First-principles data

La$_2$MgPtO$_6$(111) (space group P2$_1$/c), O-terminated, with 3 O beneath, from the bulk band edges / r²SCAN / ionization potential (IP): 5.60 eV